DFT results

crystal	space group	system	method	remark	result
α-cristobalite SiO2(101) with 4.9 single silanols per nm²	-	band of the wag of CH2 bonded to C and Zn (mixed with the rock of CH3 bonded to C; one mode per cell) at the reacting site after the step O-SiMe3* + ZnEt2 → O-ZnEt* + SiMe3Et (earlier: SiMe3(NMe2) binds at O-H and loses NMe2 as HNMe2), 1.6 nm² cell	r²SCAN+rVV10	such values missed their lab check in r2SCAN+rVV10; the product may have lower forms	harmonic vibrational wavenumber ν̃ 1211 cm⁻¹; harmonic wavenumber ν̃ of the deuterated analogue (D instead of H) 1003 cm⁻¹
monoclinic HfO2	P21/c	Ba on Hf's site next to Ti on Hf's site, charge -1, spin 1/2, about C1 symmetry, nucleus: Hf with 7 O at 2.04 to 2.20 Å, 2.15 Å from the atom with the most spin	DD-PBE0 on HSE06 geometries	this charge is never the stable one	net spin within the atom's Voronoi cell -0.007 electrons